Calculated properties

PBEsol+DMFT run on orthorhombic Mg2PdO3 [#71], applied [100]–[010] shear of +4.5% finished: largest long-lived d-shell local moment in the paramagnetic state = 1.619 μB, maximum short-time (τ = 0) d-shell moment = 1.710 μB